Task: estimate the PET-OMat-S (machine-learned potential) result for Zn2PdAg3Mg2 (Fmmm, #69) (remark: doubtful: the cell and its end members may not have kept one structure).
Answer: energy of mixing from MgAg2Zn and MgPd2Zn in the P4/mmm structure 8.445 meV/atom